DFT results

Crystal	Space group	Method	Shear elastic modulus [GPa]	E-modulus [GPa]
Sc4C2S	Cmcm	r2SCAN	81	199